PET-OMat-S (machine-learned potential) gives CrCu2Pd in Fm-3m, #225 (remark: not the ground state; without LO-TO splitting) a highest optical phonon frequency at Γ of 218 cm^-1. DFT-r2SCAN gives Ag2InBiI6 in R3 (remark: without LO-TO splitting) a highest optical phonon frequency at Γ of 128 cm^-1. MACE-MPA-0 (machine-learned potential) predicts that VCo2 in Fd-3m, #227 (remark: without LO-TO splitting) has a highest optical phonon frequency at Γ of 387 cm^-1. rVV10 predicts that CH6BF4N3 in R3m, #160 (at 1 GPa) (remark: without LO-TO splitting) has a highest optical phonon frequency at Γ of 3517 cm^-1. PET-OMAD-S (machine-learned potential) predicts that WZr2Mo2C5 in R3m, #160 (remark: without LO-TO splitting) has a highest optical phonon frequency at Γ of 681 cm^-1. MACE-MPA-0 (machine-learned potential) gives FePt4AgGa2 in P4/mmm, #123 (remark: not the ground state; without LO-TO splitting) a highest optical phonon frequency at Γ of 206 cm^-1. DFT-PBEsol gives Ba2SrUO6 in R-3 (remark: without LO-TO splitting) a highest optical phonon frequency at Γ of 713 cm^-1. DFT-PBEsol gives KAuCdTe2 in P2/c, #13 (remark: without LO-TO splitting) a highest optical phonon frequency at Γ of 199 cm^-1.